Simulation summary

methylated a-SiO2 (SiOCH model) with 2.8 Si-CH3 and 1.4 OH per nm², reaction O-H* + Mo(MeCp)(CO)2(NO) → O-Mo(CO)2(NO)* + MeCpH (Mo(MeCp)(CO)2(NO) = dicarbonyl(methylcyclopentadienyl)(nitrosyl)molybdenum), slab cell with a surface area of 1.45 nm²
functional: optB88-vdW//r2SCAN+rVV10
remark: r2SCAN+rVV10 missed its lab check on barriers; one patch of a glass that a learned potential made; the slab may have a lower form
activation barrier relative to the adsorbed state: 1.35 eV
E_TS relative to the separated reactants: 0.31 eV

hydrogen-terminated silicon (111) with one Si-H bond per top-layer atom, etch step (*Si)3Si• + COF2(g) → (*Si)3SiF + COF(g) (the dangling bond taking F from COF2), 1.15 nm² slab model
functional: HSE06-D3(BJ)//r2SCAN+rVV10 with a ωB97M-V cluster correction
remark: r2SCAN+rVV10 missed its lab check on barriers; a lower path may exist; semilocal DFT tends to lower or remove radicals' barriers
E_a (from the adsorbed state): 1.46 eV
TS energy relative to isolated reactants: 1.29 eV
reverse activation energy relative to the adsorbed products: 1.98 eV
max(E_later − E_earlier) over all pairs of states on the reaction pathway, desorption included: 1.46 eV